At the rev-vdW-DF2 level, a 2D slab of WSTe (bilayer, parallel stacking, S over Te) (remark: doubtful) shows an ionization potential (IP) of 3.36 eV. According to r2SCAN+D3(BJ), a 2D slab of GaInSSe₂ (remark: doubtful) has an ionization potential (IP) of 4.92 eV. According to HSE06 hybrid DFT, a 2D slab of PbAt₂ has an ionization potential (IP) of 6.36 eV. According to r2SCAN+D3(BJ), a 2D slab of SrH₂S₂ (bilayer, parallel stacking, H over S) has an ionization potential (IP) of 5.46 eV. At the HSE12s level, a 2D slab of Sb₂S₂Te (bilayer, parallel stacking, S over Te) shows an ionization potential (IP) of 6.15 eV. According to v2-sregTM, a sheet of PbZnSeTe (two layers, turned 180°, Se over a hollow) (remark: doubtful) has an ionization potential (IP) of 5.43 eV. According to rev-vdW-DF2, a 2D slab of gallium selenide (2L, θ = 180°, Se atop Se) has an ionization potential (IP) of 5.80 eV. At the rVV10 level, a 2D slab of boron monoselenide (2L, θ = 180°, Se atop Se) shows an ionization potential (IP) of 5.68 eV.